First-principles data

the reaction CFO* → CF* + O* on Ir(211) / r2SCAN+rVV10//rev-vdW-DF2 (remark: not checked against measurements) / reaction energy at infinite separation of the adsorbed species -0.09 eV
wurtzite GaN doped with 33.3% Sc on the cation sites, (0001) layer biaxially strained by +1%, one Ga32Sc16N48 quasirandom cell, no configurational averaging / DFT (PBEsol) (remark: not checked against measurements) / thickness-mode electromechanical coupling coefficient kt² 14.3 %